Computed values

r2SCAN predicts that monoclinic CaTaF7 [No. 11] has an electron effective mass me* at 4° from the (001) normal of 8.2 m_0, an effective mass mn* for electrons 4° away from the a axis of 21 m_0 and an effective electron mass in the b direction of 23 m_0.